Simulation summary

[RPBE] Ag-doped Σ11 (113)[1-10] symmetric tilt grain boundary in bcc Mo, area per solute atom of 0.99 nm² (remark: the same calculation in r2SCAN missed its lab check): segregation energy at the most stable site, relative to a substitutional site in bulk Mo (negative = favorable segregation) = -1.40 eV